Computed values

Within r2SCAN, from the optical spectrum, Ba2BiPtO6 in Fm-3m is found to have a free-carrier plasma energy of 3.19 eV.
trigonal Ca2C6Te in P-3m1 (wavelength: 633, thickness: 10) was studied in PBE, from the optical spectrum, where its free-carrier plasma energy equals 4.17 eV.
Within PBEsol, from the optical spectrum, tetragonal Bi4PbHg3Li2 in P4/mmm (wavelength: 633, thickness: 10) is found to have a free-carrier plasma energy of 7.58 eV.
Within r2SCAN, from the optical spectrum, AgI2Br2 in R-3m is found to have a free-carrier plasma energy of 2.19 eV.
Within r2SCAN+rVV10, from the optical spectrum, Ba3SrPtHg3 in R-3m is found to have a free-carrier plasma energy of 4.54 eV.
Within r2SCAN, from the optical spectrum, hexagonal CuSrSi in P63/mmc is found to have a free-carrier plasma energy of 4.83 eV.
Within r2SCAN+rVV10, from the optical spectrum, SrAs2 in I4/mmm is found to have a free-carrier plasma energy of 6.87 eV.
Pd5CdAs in P4/mmm was studied in r2SCAN+rVV10, from the optical spectrum, where its free-carrier plasma energy equals 4.20 eV.